Simulation summary

[r²SCAN] Ca2Rh3Co2B4 [No. 69]: density of states within about 0.4 eV of the Fermi energy = 0.329 states/eV per atom
[AM05] Ca2AlNbO6 [No. 225]: hole conductivity effective mass (directional harmonic mean) = 1.137 m_e, Voigt–Reuss–Hill shear modulus = 107.0 GPa, Hill-averaged Young's modulus = 268.4 GPa, c11 = 334.6 GPa, c12 = 106.0 GPa, c44 = 102.3 GPa
[GGA-PBEsol] Al5P2AsSb2 [I-4m2]: formation energy = -0.32 eV/atom
[PET-MAD-S 1.6 (machine-learned potential)] Sn2HfGeN4 [No. 8]: volume per atom = 15.3 Å³ per atom